* ZnAg2SiTe4 (I-4), self-trapped electron: r²SCAN+rVV10 (remark: no self-trapped carrier was found) polaron self-trapping energy 0.00 eV
* antimony orthophosphate (P2_1/m), self-trapped hole: r²SCAN+rVV10 polaron self-trapping energy 0.42 eV, height of the level above the top of the valence band 1.60 eV, lattice deformation energy 1.18 eV, migration barrier 0.15 eV
* dehydroxylated pyrophyllite (Al2Si4O11) (P-1), self-trapped electron: r²SCAN+rVV10 (remark: no self-trapped carrier was found) polaron self-trapping energy 0.00 eV
* As2Se3 (C2/m), self-trapped electron: r²SCAN+rVV10 (remark: no self-trapped carrier was found) polaron self-trapping energy 0.00 eV
* strontium indium phosphide (Sr3In2P4) (Pnnm), self-trapped electron: r²SCAN+rVV10 (remark: no self-trapped carrier was found) polaron self-trapping energy 0.00 eV
* zinc hexathiohypodiphosphate (C2/m), self-trapped electron: r²SCAN+rVV10 polaron self-trapping energy 0.33 eV, energy level below the conduction band minimum 1.38 eV, lattice deformation energy 1.05 eV, migration barrier 0.33 eV
* zinc indium gallium oxide (Zn3InGaO6) (R3m), self-trapped hole: DFT-r2SCAN (remark: no self-trapped carrier was found) polaron self-trapping energy 0.00 eV
* beta-NaFeO2-type magnesium tin nitride, self-trapped hole: DFT-r2SCAN (remark: no self-trapped carrier was found) polaron self-trapping energy 0.00 eV